Computed values

With PBE, we obtain for Ti3Zn2B5 [Cmcm, no. 63] a bulk modulus of 167 GPa.
With r2SCAN, we obtain for YAuIn [F-43m, no. 216] a bulk modulus of 82 GPa.
Calculations on TiCrBN [Cmcm, no. 63] with r2SCAN yield a bulk modulus of 307 GPa.
With r2SCAN, we obtain for Ni2PtZnAl2 [P-3m1] a bulk modulus of 182 GPa.
Calculations on ZrBH [R-3m, no. 166] with PBE yield a bulk modulus of 184 GPa.
Calculations on BiPa4Te3 [Im-3m, no. 229] (non-spin-polarized) with r2SCAN yield a bulk modulus of 99 GPa.
Calculations on Fe3CuBe2Si2 [P-4m2, no. 115] with r2SCAN yield a bulk modulus of 171 GPa.
Calculations on A15 Ta3Si [Pm-3n, no. 223] with r2SCAN yield a bulk modulus of 207 GPa.
With r²SCAN+rVV10, we obtain for KTaWN4 [I-4, no. 82] a bulk modulus of 34 GPa.
With r2SCAN, we obtain for NaPF6 [P63/m] a bulk modulus of 14 GPa.
With r²SCAN+rVV10, we obtain for CsAlTi2O6 [C2/c, no. 15] a bulk modulus of 87 GPa.
Calculations on Cs2TlInTe4 [I-42m, no. 121] with r²SCAN+rVV10 yield a bulk modulus of 19 GPa.
Calculations on CaHf2O2 [R-3m] with r2SCAN yield a bulk modulus of 163 GPa.
Calculations on Si5B2S [I-42m, no. 121] with PBE yield a bulk modulus of 107 GPa.
Calculations on TlPt2S3 [P-3m1, no. 164] with r²SCAN+rVV10 yield a bulk modulus of 43 GPa.
With r2SCAN, we obtain for YCd2 [P4/nmm, no. 129] a bulk modulus of 63 GPa.
With r²SCAN+U, we obtain for FeO(OH) [Pmn2_1, no. 31] a bulk modulus of 155 GPa. Measurements on FeO(OH) (goethite, Pnma) find a bulk modulus of 126 GPa (298 K, second-order Birch-Murnaghan fit, K' fixed at 4, diamond anvil cell XRD).
Calculations on BaNiH3 [Pm-3m, no. 221] with r2SCAN yield a bulk modulus of 74 GPa.
Calculations on TaCrGe [P4/nmm, no. 129] with r2SCAN yield a bulk modulus of 167 GPa.
Calculations on Be6B2O9 [P2_1, no. 4] with r2SCAN yield a bulk modulus of 219 GPa.
With r²SCAN+rVV10, we obtain for CsAu [P63/mmc] a bulk modulus of 23 GPa.
With PBE, we obtain for SrMgZn [Pnma, no. 62] a bulk modulus of 28 GPa.
With PBE, we obtain for Gd4Cu5Zn3 [Pm, no. 6] a bulk modulus of 71 GPa.
Calculations on GeO2 [I4_1/amd, no. 141] (non-spin-polarized) with r²SCAN+U yield a bulk modulus of 200 GPa. As measured, GeO2 (amorphous) has a bulk modulus of 23.9 GPa.